Within r²SCAN+rVV10, the (110) surface of Ga4SnSb2Se in I-42m is found to have a specific surface energy of 0.65 J/m². The (01-18) surface of Fe3CoGa in R-3m was studied in r²SCAN, where its specific surface energy equals 2.36 J/m². the orthorhombic Y2SiSe(010) surface in Cmcm, #63 was studied in r²SCAN+rVV10, where its specific surface energy equals 0.58 J/m². Within r²SCAN, the (120) surface of Rb3AuPb4 in Pmmn is found to have a specific surface energy of 0.23 J/m².